Formula & Method & Remark & Result \\
\hline
Ru2Si/Si(001) Schottky junction, with W segregation & r²SCAN & - & interfacial energy γ 0.01 J/m^2 \\
tetragonal CdSnP2(100) on top of cubic AlAs(100), fit 2 & r²SCAN+rVV10 & - & min. cross-interface atomic distance 2.32 angstrom \\
film of Al(111) on NbC(001) & r²SCAN+rVV10 & - & interfacial separation 2.32 angstrom \\
LaC2/6H-SiC(0001) Schottky junction & r²SCAN & - & interfacial energy γ 1.83 J/m^2 \\
film of Ta(110) on N-terminated Ta2N(11−21) & r²SCAN+rVV10 & - & work of separation W_sep 4.23 J/m^2; work of adhesion (capped at twice the metal surface energy) 4.23 J/m^2; wetting angle θ 61 degrees; interfacial separation 1.29 angstrom \\
film of NiAl(110) on KBr(001) & r²SCAN+rVV10 & this method failed a lab check: a work of adhesion's change between two substrates & work of separation W_sep 0.28 J/m^2; work of adhesion (capped at twice the metal surface energy) 0.28 J/m^2; wetting angle θ 149 degrees \\
largely disordered Be3W on ZrO2 & r²SCAN with HSE06 band edges & a learned potential made the glass; doubtful & Schottky barrier Φ_p 3.888 eV \\
Ir3W on HfO2 & r²SCAN with HSE06 band edges & a learned potential made the glass; doubtful & Schottky barrier Φ_p 3.177 eV \\